DFT results

Within r2SCAN+rVV10, BaLaNbO5 in P4/nmm is found to have a magnetic moment per atom of 0.00 μB per atom.